{"formula": "monoclinic scandium hafnium titanium nitride (Sc₂HfTiN₄)", "sg": "P2/m, #10", "xc": "r2SCAN", "formation energy per atom [eV per atom]": -2.08}
{"formula": "ZnInGaTe2S2", "sg": "P1", "xc": "r2SCAN+rVV10", "formation energy per atom [eV per atom]": -0.62}
{"formula": "LaRh3Sn2", "sg": "Imma", "xc": "r2SCAN", "formation energy per atom [eV per atom]": -0.71}
{"formula": "LaYRu2Si2", "sg": "P4mm", "xc": "r2SCAN", "formation energy per atom [eV per atom]": -0.85}
{"formula": "orthorhombic Sr-Zn-Bi compound SrZn₂Bi₂", "sg": "Fmmm, #69", "xc": "r2SCAN+rVV10", "formation energy per atom [eV per atom]": -0.34}
{"formula": "hexagonal La-Pd-Sn compound LaPd₂Sn", "sg": "P6₃/mmc, #194", "xc": "r2SCAN", "formation energy per atom [eV per atom]": -0.87}
{"formula": "hexagonal titanium copper phosphide (TiCu₂P₂)", "sg": "P6₃/mmc, #194", "xc": "r2SCAN", "formation energy per atom [eV per atom]": -0.54}
{"formula": "ScZr2Rh3", "sg": "P4/mmm", "xc": "r2SCAN", "formation energy per atom [eV per atom]": -0.89}
{"formula": "rhombohedral Cu-Au-Zn compound CuAu₃Zn₄", "sg": "R3̄m, #166", "xc": "r2SCAN", "formation energy per atom [eV per atom]": -0.18}
{"formula": "orthorhombic thulium aluminum sulfide (TmAlS₃)", "sg": "Ama2, #40", "xc": "r2SCAN+rVV10", "formation energy per atom [eV per atom]": -1.80}
{"formula": "monoclinic sodium gallium neptunium oxide (NaGaNpO₅)", "sg": "C2/c, #15", "xc": "r2SCAN", "formation energy per atom [eV per atom]": -2.54}
{"formula": "monoclinic barium praseodymium protactinium sulfide (Ba₂PrPaS₆)", "sg": "P2₁/c, #14", "xc": "r2SCAN+rVV10", "formation energy per atom [eV per atom]": -2.28}